We ran rev-vdW-DF2//r²SCAN+rVV10 on O2(ads) on a-InGaZnO4, OH site density 6.9 /nm² (molecularly adsorbed at 0.86 per nm²) (remark: not checked against measurements; one small patch, and a learned potential made the glass; the surface is metastable, as it has a lower form) and found that its E_ads (negative for stable adsorption) is -0.14 eV.

When an ordered monolayer of the carboxylic acid C9H18O2 (R-COOH → RCOO* + ½ H2, R = octyl) on bare (111)-oriented silver surface (4.63 molecules/nm², 1 per cell) is calculated with BEEF-vdW on rev-vdW-DF2 geometries (remark: this kind of calculation missed its lab check; such changes were mostly too negative), the ΔWF upon coating is -0.26 eV.

When an O atom (bonded to 1 Ga and 2 Zn; to 1 In, 1 Ga and 2 Zn without the defect; 3.85 Å from the defect) at an O vacancy holding two H (charge +2; as one H on metal and a hydroxyl; the missing O was bonded to 4 Zn; nearest metals Zn at 2.0 Å, Zn at 2.3 Å, Zn at 2.3 Å, Zn at 2.3 Å and Zn at 3.5 Å) in amorphous In-Ga-Zn-O (In:Ga:Zn = 1:1:4) is calculated with LAK on r²SCAN geometries (remark: such values missed their lab check; a learned potential made the glass), the ¹⁷O quadrupole coupling constant (C_Q) is 2.12 MHz.

We ran rev-vdW-DF2 on As substituting for Si at the coincidence interface of C54 TiSi2(001) with two sheets of graphene (one solute atom per 0.59 nm², matched at 1:4 surface cells, rotated by 0.1°, graphene strained by -2.8% and -3.4%, with a the shortest axis and c the longest) (remark: the same calculation in r2SCAN missed its lab check; an idealized interface, with no sites tried inside the graphene) and found that its ΔW_sep per solute atom (Rice-Wang), solute on the TiSi2 fracture surface, negative for embrittlement is 0.07 eV.

When SiCl4 on the Si(100)-(2×1):Br surface, one Br on every dimer atom (molecularly adsorbed at 0.85 per nm²) is calculated with CCSD(T)-corrected RPA+rSE//r²SCAN+rVV10 (remark: not checked against measurements), the E_ads (negative for stable adsorption) is -0.31 eV.

We ran HISS on the beryllium–hydrogen complex (Be_{Si}–H_{i}) in 4H-silicon carbide (Si site with quasi-cubic stacking, spin magnetic moments of 1 μB in the 0 charge state and 0 μB in the -1 charge state, with the -1 state in a metastable atomic configuration) (remark: such barriers missed their lab check, and real ones can be far lower) and found that its classical barrier to electron trapping by the defect in charge state 0, from configuration-coordinate curves is 1.86 eV.

We ran PBEsol ΔSCF on r²SCAN+rVV10 geometries on a Cl atom (bonded to 3 Mo of the surface; one of 3 alike) of reacted MoOCl4 (split into ClMoO (on Mo) and 3 × Cl (on Mo)) on bare Mo(110) (coverage 0.89 per nm²) (remark: its lab check passed, but had no case like this; other products may be lower) and found that its Cl 2p3/2 core-level binding energy relative to EF (calibrated against one experimental peak) is 199.39 eV.

When Sb on Al's site in wurtzite AlN in P63mc (charge -2, no free-carrier scattering, 1e20 defects/cm³) is calculated with r²SCAN + T-matrix and Boltzmann transport (remark: this method missed its lab check on dopants that give free carriers; the defect's scattering is probably a little low), the lattice thermal conductivity perpendicular to the c axis at 300 K is 79.0 W/(m·K) and the κph(300 K) along c is 86.7 W/(m·K).

We ran r²SCAN-D4//ωB97X-D3(BJ) on the gas-phase dissociation In(vinyl)2 → In(vinyl) + C2H3 (remark: not checked against measurements) and found that its BDE at 0 K is 1.36 eV.

When the gas-phase reaction SbH2(NiPr2) → SbH + HNiPr2 is calculated with transition-state theory on ωB97M-V//PBE0-D3(BJ) (remark: not checked against measurements; the products need a change of spin), the log10[k∞(200 °C)/s⁻¹] is -5.6, the log10[k∞(300 °C)/s⁻¹] is -2.3 and the log10[k∞(400 °C)/s⁻¹] is 0.0.

We ran ωB97M-V//ωB97X-D3(BJ) on the gas-phase reaction e + RhH(PF3) → PF3⁺ + RhH + 2e (remark: not checked against measurements) and found that its thermodynamic threshold energy at 0 K is 13.31 eV.

When tetragonal-phase (P4mm) PbTiO3(001) with SrO-terminated SrRuO3(001) top and bottom contacts shorted together (17 cation planes thick, ending in TiO2, cubic perovskite SrRuO3 strained to fit the film, abrupt single-domain model, with Al in place of all the outermost cations at its top interface, polarized toward the top interface, reached by spontaneous reversal from the opposite polarity) is calculated with r²SCAN+rVV10 (remark: not checked against measurements), the out-of-plane strain ε33 at the film's midplane (reference: bulk at the same in-plane lattice) is -1.7 % and the average out-of-plane polar cation–anion displacement in the bulk is 0.41 Å.

We ran ωB97X-D3(BJ) on gaseous Co(SiH3)(CO)4 (name: tetracarbonyl(silyl)cobalt) and found that its ZPE is 1.639 eV.

When Cl loss from ZrHCl⁺ to give ZrH⁺ in the gas phase is calculated with ωB97M-V//ωB97X-D3(BJ) (remark: not checked against measurements), the dissociation energy at 0 K is 4.68 eV.

We ran rev-vdW-DF2//r²SCAN+rVV10 on the reaction O-H* + SiMe3(NMe2) → O-SiMe3* + HNMe2 (SiMe3(NMe2) = (dimethylamino)trimethylsilane) on aminated monoclinic HfO2(001) surface with 3.8 NH2 and 3.8 OH groups per nm² (all in bridging sites) (lateral cell area: 1.06 nm²) (remark: not checked against measurements; the slab has a lower form) and found that its reaction energy with the products still adsorbed, referenced to the separated reactants is 0.02 eV, its reaction energy from the separated reactants to the separated products is 0.31 eV and its energy required to desorb the gaseous product is 0.29 eV.

We ran B2GP-PLYP-D3(BJ)//ωB97X-D3(BJ) on the gas-phase dissociative ionization e⁻ + GeMe3(NCO) → GeMe2(NCO)⁺ + CH3 + 2 e⁻ (remark: not checked against measurements) and found that its thermodynamic threshold energy at 0 K is 10.18 eV.

When Hf0.5Zr0.5O2:Ba (Pca2₁, 6.25% cation-site substitution, 3.12% of O sites vacant for charge balance) (unstressed, one Hf15Zr15Ba2O62 special quasi-random structure, single-domain, long axis labelled 1, positive 3 along the polarization relative to the fluorite parent phase) is calculated with r²SCAN (remark: not checked against measurements), the e33 is -1.40 C/m², the e31 is -1.80 C/m², the e32 is -2.02 C/m², the e15 is -0.41 C/m² and the e24 is 0.48 C/m².

We ran HISS on a Si dangling bond (backed by three Si, a centre of the Pb family) near the interface of (001) silicon with a Si4O5N2 overlayer (0.9 Å into the Si from interface 1, total charge 0, reaction: Si• + HF → Si-F + H) (remark: one path at one site in one model; the released atom ends up bonded, not free; an end point may not be fully relaxed; not checked against measurements) and found that its final-state energy on the reaction path, measured from the unreacted neutral dangling bond and isolated HF is 0.15 eV and its reaction energy referenced to isolated reactants, with the products fully separated is 0.74 eV.

When CH3CH(CH3)O(ads) → CH3CHCH3(ads) + O(ads) on Al-terminated γ-TiAl(110) is calculated with optB88-vdW//rev-vdW-DF2 (remark: not checked against measurements), the reaction energy E_rxn, non-interacting separate adsorbates is -0.95 eV.

We ran rev-vdW-DF2//r²SCAN+rVV10 on trisilylamine adsorbed on bare monoclinic ZrO2(-111) (coverage 0.75 per nm², reacted: split into SiH3 (on O) and Si2NH6 (on Zr), 1 Si-N bond opened) (remark: not checked against measurements; other products may be lower) and found that its reactive adsorption energy E_ads vs. gas-phase adsorbate (more negative = stronger binding) is -2.11 eV.

We ran transition-state theory on PBE0-D3(BJ) with Lindemann falloff on the gas-phase reaction Al(dmap)I2 → Al(CH3N(CH2)CH3)I2 + CH3CHO (dmap: 1-dimethylamino-2-propoxide) (remark: the same calculation in ωB97M-V missed its lab check on main-group rates; the saddle lies below the separated products) and found that its log10 of the rate constant in s⁻¹ at 300 °C in 100 Pa of N2 is -9.5.

When B on Be's site in wurtzite BeO in P63mc (charge +1, no free-carrier scattering, 1e20 defects/cm³, averaged over directions) is calculated with HSE06 (partly with r²SCAN force constants) + T-matrix and Boltzmann transport (remark: the same calculation in r2SCAN missed its lab check on dopants that give free carriers; the defect's scattering is probably a little low), the κph at 300 K for a 20 nm phonon-boundary scattering length is 50.1 W/(m·K), the κph at 300 K for a 100 nm phonon-boundary scattering length is 125 W/(m·K) and the κph at 300 K for a 1000 nm phonon-boundary scattering length is 220 W/(m·K).

When the elementary step CH3CHCH2* + * → CH3CHCH* + H* on RuAl(100) with Al termination is calculated with optB88-vdW//rev-vdW-DF2 (remark: not checked against measurements), the reaction energy E_rxn, non-interacting separate adsorbates is 0.41 eV.

We ran binary-encounter-Bethe (BEB) theory on Hartree-Fock orbitals with an ωB97M-V threshold on gaseous SiH(OEt)3 (name: triethoxysilane) (remark: not checked against measurements) and found that its peak electron-impact TICS is 22.9 Å² and its electron energy at the ionization cross section maximum is 82 eV.